First-principles data

When Sb-site-doped AlSb (F-43m) with 5.4×10²⁰ Si atoms per cm³ (3.12% of that sublattice) (neutral dopants in a periodic supercell, lattice constants fixed at the undoped r2SCAN+rVV10 values, without SOC) is calculated with LAK on r2SCAN geometries (remark: the same calculation in HSE06 missed its lab check), the Drude effective mass for an equal density of holes in the rigid bands of the undoped host is 0.421 m_0 and the unscreened Drude plasma frequency of the pure host with equivalent rigid-band hole doping is 1.32 eV.
We ran r²SCAN on AlAs (F-43m) at 6.25% S occupancy of the As site (1.4×10²¹ S atoms per cm³) (periodic neutral impurities, r2SCAN lattice of the undoped host, spin-orbit coupling neglected) (remark: the same calculation in HSE06 missed its lab check) and found that its rigid-band conductivity effective mass of the pure host at the same free-electron density is 0.440 m_0 and its unscreened plasma energy of the undoped host in the rigid-band approximation at the same electron concentration is 2.07 eV.
We ran TASK on r2SCAN geometries on As-site-doped BAs (F-43m) with 5.7×10²⁰ Se atoms per cm³ (1.56% of that sublattice) (periodic neutral impurities, r2SCAN lattice of the undoped host, spin-orbit coupling neglected) (remark: the same calculation in HSE06 missed its lab check) and found that its rigid-band conductivity effective mass of the pure host at the same free-electron density is 0.312 m_0 and its unscreened plasma energy of the undoped host in the rigid-band approximation at the same electron concentration is 1.59 eV.
When 2H-phase WSe2 (P63/mmc) with 4.17% V-for-W substitution (dopant concentration 6.7×10²⁰ cm⁻³) (bulk layered structure, periodically repeated neutral impurities, r2SCAN+rVV10 lattice of the pure host, spin-orbit coupling not included) is calculated with LAK on r2SCAN+rVV10 geometries (remark: the same calculation in HSE06 missed its lab check; the sampled k-points may miss some valleys), the optical effective mass of the undoped host with the same number of holes in a jellium background is 0.830 m_0 and the unscreened plasma energy of the pristine host with as many holes and a uniform compensating background charge is 1.06 eV.
We ran TASK on r2SCAN geometries on anatase TiO2 (I41/amd) with F on 3.12% of the O sites (1.8×10²¹ cm⁻³) (periodic array of neutral dopants, at the undoped r2SCAN lattice, no spin-orbit coupling) (remark: the same calculation in HSE06 missed its lab check) and found that its rigid-band conductivity effective mass of the pure host at the same free-electron density is 1.13 m_0 and its unscreened plasma energy of the undoped host in the rigid-band approximation at the same electron concentration is 1.50 eV.
When Ga-site-doped GaP (F-43m) with 7.7×10²⁰ Cd atoms per cm³ (3.12% of that sublattice) (periodic neutral impurities, r2SCAN lattice of the undoped host, spin-orbit coupling neglected) is calculated with HSE06 on r2SCAN geometries (remark: this method missed its lab check), the Drude effective mass for an equal density of holes in the rigid bands of the undoped host is 0.451 m_0 and the unscreened Drude plasma frequency of the pure host with equivalent rigid-band hole doping is 1.54 eV.
We ran r²SCAN on Si3Ge (P-4m2) with Tl on 1.04% of the Si sites (3.8×10²⁰ cm⁻³) (ordered alloy, periodic array of neutral dopants, site beside 2 Si and 2 Ge, at the undoped r2SCAN lattice, site symmetry mm2, no spin-orbit coupling) (remark: the same calculation in HSE06 missed its lab check; another form is close in energy, and other methods may prefer it) and found that its Drude effective mass for an equal density of holes in the rigid bands of the undoped host is 0.324 m_0 and its unscreened Drude plasma frequency of the pure host with equivalent rigid-band hole doping is 1.27 eV.
When α-Ga2O3 (R-3c) with Sn on 1.56% of the Ga sites (6.5×10²⁰ cm⁻³) (periodic array of neutral dopants, at the undoped r2SCAN lattice, no spin-orbit coupling) is calculated with TASK on r2SCAN geometries (remark: the same calculation in HSE06 missed its lab check), the rigid-band conductivity effective mass of the pure host at the same free-electron density is 0.388 m_0 and the unscreened plasma energy of the undoped host in the rigid-band approximation at the same electron concentration is 1.52 eV.
We ran r2SCAN on r2SCAN+rVV10 geometries on 2H-MoSe2 (P63/mmc) with I on 1% of the Se sites (3.2×10²⁰ cm⁻³) (bulk layered crystal, periodic array of neutral dopants, at the undoped r2SCAN+rVV10 lattice, no spin-orbit coupling) (remark: the same calculation in HSE06 missed its lab check; the sampled k-points may miss some valleys) and found that its electron optical effective mass (undoped host, same electron concentration, jellium background) is 0.636 m_0 and its unscreened free-carrier plasma energy of the undoped crystal with as many electrons and a uniform neutralising background is 0.837 eV.
When AlAs (F-43m) with S on 3.12% of the As sites (6.8×10²⁰ cm⁻³) (periodic array of neutral dopants, at the undoped r2SCAN lattice, no spin-orbit coupling) is calculated with TASK on r2SCAN geometries (remark: the same calculation in HSE06 missed its lab check), the rigid-band conductivity effective mass of the pure host at the same free-electron density is 0.388 m_0 and the unscreened plasma energy of the undoped host in the rigid-band approximation at the same electron concentration is 1.56 eV.
We ran TASK on r2SCAN geometries on GaAlAs2:Si (P-4m2, 12.5% of Ga sites, [Si] = 1.4×10²¹ cm⁻³) (ordered alloy, periodic dopants in charge state q = 0, undoped lattice parameters from r2SCAN, w/o SOC) (remark: the same calculation in HSE06 missed its lab check) and found that its rigid-band conductivity effective mass of the pure host at the same free-electron density is 0.382 m_0 and its unscreened plasma energy of the undoped host in the rigid-band approximation at the same electron concentration is 2.22 eV.
We ran r²SCAN on P-substituted Si3Ge (P-4m2 host, 1.04% P occupancy of the Si sites, 3.8×10²⁰ dopants per cm³) (ordered alloy, periodic array of neutral dopants, site next to 4 Si, undoped r2SCAN lattice, site symmetry -42m, no SOC) (remark: the same calculation in HSE06 missed its lab check; another form is close in energy, and other methods may prefer it; the sampled k-points may miss some valleys) and found that its electron optical effective mass (undoped host, same electron concentration, jellium background) is 0.432 m_0 and its unscreened free-carrier plasma energy of the undoped crystal with as many electrons and a uniform neutralising background is 1.10 eV.
When 3C-SiC (F-43m) with Se on 3.12% of the C sites (1.5×10²¹ cm⁻³) (periodic array of neutral dopants, at the undoped r2SCAN lattice, no spin-orbit coupling) is calculated with HSE06 on r2SCAN geometries (remark: this method missed its lab check), the rigid-band conductivity effective mass of the pure host at the same free-electron density is 0.402 m_0 and the unscreened plasma energy of the undoped host in the rigid-band approximation at the same electron concentration is 3.22 eV.
We ran TASK on r2SCAN geometries on AlP (F-43m) at 6.25% Se occupancy of the P site (1.5×10²¹ Se atoms per cm³) (periodic neutral impurities, r2SCAN lattice of the undoped host, spin-orbit coupling neglected) (remark: the same calculation in HSE06 missed its lab check) and found that its rigid-band conductivity effective mass of the pure host at the same free-electron density is 0.439 m_0 and its unscreened plasma energy of the undoped host in the rigid-band approximation at the same electron concentration is 2.19 eV.